DFT results

r2SCAN meta-GGA gives a (0001)-oriented TaSn$_{2}$ surface [P6$_{2}$22] (9.8-Å-thick slab) an average nearest-neighbor distance of 2.827 Å, a height difference between the highest and lowest nuclei in the film of 7.881 Å and a shortest interatomic distance d$_{min}$ of 2.746 Å.

HSE06 hybrid DFT predicts that a (001)-oriented Zn$_{2}$ZrGe$_{2}$ surface [Cmcm] (5.7-Å-thick slab) (remark: doubtful) has a mean density of states in a window of roughly ±0.2 eV centred on E$_{F}$ of 0.376 states/eV per atom.

DFT (PBEsol) gives a Sb atom occupying a Se lattice site in Gd$_{5}$Se$_{2}$O$_{10}$Br$_{3}$ [C2/m] (site fraction 1/4) (remark: doubtful) a total spin magnetic moment of the cell of 71 μB.

DFT (PBEsol) gives a (001)-oriented Y$_{3}$Pt surface [Pnma] (12.9-Å-thick slab) a work function of 3.4 eV.

SevenNet-l3i5 (machine-learned potential) predicts that MgZr$_{2}$ [C2/m] has a ΔE$_{f}$ of 0.1 eV/atom.

DFT-LDA gives a S atom occupying an O lattice site (site 1 of 4) in Ba$_{2}$MgO$_{3}$ [C2/c] (site fraction 1/12) (remark: doubtful: it includes the strain energy of another functional's geometry) a substitution energy of 3.0 eV.

rVV10 predicts that a two-dimensional (2D) nanosheet of NiNb$_{2}$S$_{4}$Se$_{2}$ [C2/m] (1 monolayer) has a work function of 5.5 eV.

r2SCAN meta-GGA predicts that In$_{5}$N$_{2}$As$_{2}$Sb [R3m] has a ΔE$_{f}$ of 0.0 eV/atom.

vdW-DF3-opt1 gives HgZnO2 [I-42d] a calculated energy band gap of 0.0 eV.

HSE06 hybrid DFT gives a (100)-oriented CaAg$_{2}$GaS$_{4}$ surface [I-42m] (6.8-Å-thick slab) a work function of 6.8 eV.

DFT (PBEsol) predicts that a (100)-oriented TaCo$_{4}$Al$_{3}$ surface [I4/mmm] (10.2-Å-thick slab) has a work function of 4.8 eV.

HISS gives Sn substituting for Bi in MgCu4Bi [F-43m] (25% Sn) a mean density of states in a window of roughly ±0.4 eV centred on E$_{F}$ of 0.250 states/eV per atom.

DFT (PBEsol) predicts that Mg$_{2}$Zr$_{2}$Zn [I4/mmm] has a mean atomic volume of 20 Å³/atom.

r²SCAN+rVV10 predicts that a Sn atom occupying a Ru lattice site in ruthenium triiodide [P-31m] (site fraction 1/6) has a mean density of states in a window of roughly ±0.4 eV centred on E$_{F}$ of 0.744 states/eV per atom, a degree of spin polarisation around E$_{F}$ of -49.79 %, a total spin magnetic moment of the cell of 3.987 μB and a highest spin moment of any atom of 0.693 μB.

r2SCAN meta-GGA predicts that a neutral Ir antisite on the Co site (site 3 of 5) in IrCo$_{14}$Pt [P4/mmm] (periodic cell with 32 atoms) has a mean density of states in a window of roughly ±0.4 eV centred on E$_{F}$ of 0.858 states/eV per atom, a degree of spin polarisation around E$_{F}$ of -62.78 %, a total spin magnetic moment of the cell of 52.35 μB and a highest spin moment of any atom of 1.939 μB.

SevenNet-0+D3(BJ) (machine-learned potential) predicts that a Br atom occupying a S lattice site (site 1 of 2) in Cs$_{2}$Ni$_{3}$S$_{4}$ [P6$_{3}$/mmc] (site fraction 1/16) has a substitution energy of 0.3 eV.

DFT (PBEsol) predicts that Pd$_{3}$In$_{2}$As [Cmc2$_{1}$] has a mean atomic volume of 18 Å³/atom.

r2SCAN meta-GGA predicts that silver metaborate [C2/c] has a harmonic average of the effective mass of holes over crystal directions of 1.871 m_0.

r²SCAN+D3(BJ) predicts that SnGeN$_{2}$ [Ima2] has a harmonic average of the effective mass of holes over crystal directions of 0.560 m_0.

DFT-LDA gives Zr6N2O [Pnnm] a mean density of states in a window of roughly ±0.4 eV centred on E$_{F}$ of 0.714 states/eV per atom.

GAM gives a (100)-oriented HfTiNiSi$_{2}$ surface [I-4m2] (7.6-Å-thick slab) a work function of 3.9 eV.

MACE-MPA-0 (machine-learned potential) gives Zn substituting for Ni in LaNiP [P63/mmc] (1 in 12) a substitution energy of 0.7 eV.

DFT (PBEsol) predicts that a neutral Sn antisite on the Ge site in In$_{2}$SnGeTe$_{4}$ [P2/m] (pure-element reservoirs, 32-atom supercell) has a formation enthalpy of -0.4 eV.

HSE06+D3(BJ) gives a neutral Ga-on-In antisite in InGa3Se4 [Pmm2] (32-atom cell) a calculated largest gap near E$_{F}$ of 1.152 eV and a calculated ε(lowest unoccupied) − ε(highest occupied) of 1.152 eV.